{"formula": "low-cristobalite SiO2(101) carrying 4.9 single silanol (≡Si–OH) sites per nm²", "case": "etch step (*O)SnF3 + HF(g) + H2O(g) → *OH + H2O(g) + SnF4(g) (HF breaking the last Sn-O back bond, with H2O as the proton's relay; once the site has reacted with 2 HF; Sn in place of the reacting Si atom; the site also has a dative bond to *OH), 1.63 nm² cell", "xc": "HSE06-D3(BJ)//r2SCAN+rVV10", "remark": "r2SCAN+rVV10 missed its lab check on barriers; a barrierless path may exist; a higher saddle may lie on the way; other bonds change too; the saddle covers only a later part of the step; the saddle covers only part of the step", "energy barrier for the back reaction from the adsorbed product complex [eV]": 0.59}
{"formula": "C dangling bond (backed by three Si, a C adatom over a second-layer C) near the interface of nitrided SiO2 on the polar faces of 4H-SiC", "case": "0.5 Å into the amorphous SiO2 from interface 1, the Si face, (0001), of 4H-SiC against nitrided SiO2, total charge +1, reaction: C-H + H on an anion → bare C + H2", "xc": "HSE06", "remark": "one path at one site in one model; the bonds that change differ from those named; an end point may not be fully relaxed; more than one step, with one saddle converged; this method missed its lab check", "reverse energy barrier [eV]": 0.94}
{"formula": "clean Si(001) 2×1", "case": "reaction GeH3CH3(g) → GeH2CH3* + H* (dissociative adsorption) at neighbouring atoms of two dimers in one row (bare Si and bare Si), 2.36 nm² cell", "xc": "r2SCAN+rVV10", "remark": "this method missed its lab check on barriers; other bonds change too; the product isn't quite the equation's", "barrier for the reverse reaction [eV]": 1.82}
{"formula": "a Si dangling bond (backed by two Si and one O) near the interface of HfO2/SiO2 on Si(001)", "case": "0.6 Å into the Si from interface 1, the upper (001) face of Si against SiO2, total charge 0, reaction: Si• + HF → Si-F + H", "xc": "HSE06", "remark": "one path at one site in one model; the released atom ends up bonded, not free; not checked against measurements", "reverse energy barrier [eV]": 1.67}